DFT (r2SCAN) predicts that Fe$_8$Si (I4/mmm) has a magnetic moment per atom of 2.29 μ_B/atom.

DFT (r2SCAN) gives ordered GaAs$_{0.75}$P$_{0.25}$ (P-43m) a magnetic moment per atom of 0.00 μ_B/atom.

DFT (r2SCAN) gives ZrNiGe$_2$ (Cmcm) a magnetic moment per atom of 0.00 μ_B/atom.

DFT (r2SCAN) predicts that VFe3Ni12 (P4/mmm) (remark: the magnetic order is undecided) has a magnetic moment per atom of 0.00 μ_B/atom.

DFT (r2SCAN) gives Mg$_2$OsCu$_3$ (R-3m) a magnetic moment per atom of 0.00 μ_B/atom.

DFT (r2SCAN) predicts that Nd$_2$TeS$_2$ (P-3m1) (remark: 4f moments left out) has a magnetic moment per atom of 0.00 μ_B/atom.

DFT (r2SCAN) gives Ag$_2$HgSiSeS$_3$ (Cm) a magnetic moment per atom of 0.00 μ_B/atom.

DFT (r2SCAN) gives Ba$_3$Pt$_8$Tl (R3m) a magnetic moment per atom of 0.00 μ_B/atom.

vdW-DF-cx predicts that Ge$_3$As$_2$Se$_6$ (R-3m) has a magnetic moment per atom of 0.00 μ_B/atom.

r²SCAN+rVV10 gives magnesium hydroxide fluoride (Pnma) a magnetic moment per atom of 0.00 μ_B/atom.

r²SCAN+rVV10 predicts that Sm$_2$Ga$_3$Ge (Pmm2) (remark: 4f moments left out) has a magnetic moment per atom of 0.00 μ_B/atom.

DFT (r2SCAN) gives BaMg$_4$Si$_3$ (P4/mmm) a magnetic moment per atom of 0.00 μ_B/atom.

DFT (r2SCAN) predicts that LiBiGe$_3$Te$_5$ (R3m) has a magnetic moment per atom of 0.00 μ_B/atom.

r²SCAN+rVV10 gives BaCu (P6$_3$/mmc) a magnetic moment per atom of 0.00 μ_B/atom.

hybrid DFT (HSE06) gives sodium zinc orthosilicate (Pc) a magnetic moment per atom of 0.00 μ_B/atom.

r²SCAN+rVV10 gives AuIn$_{32}$As$_7$P$_{24}$ (Cmm2) a magnetic moment per atom of 0.00 μ_B/atom.